hydroxylated (101) face of α-cristobalite SiO2 with 4.9 OH nm⁻² present as single silanols, band of the Si-O stretch of OH bonded to Si (mixed with the motion of the slab's own bonds; 4 modes per cell) at the reacting site after the step O-H* + SiMe3Cl → O-SiMe2Cl* + CH4, 1.6 nm² supercell; r²SCAN+rVV10 (remark: the product may have lower forms); mean bond length ⟨r⟩ of the stretching bonds 1.621 Å; Cartesian interatomic force constant along the bond 27.8 eV/Å²; band composition (share of the assigned motion) 67 %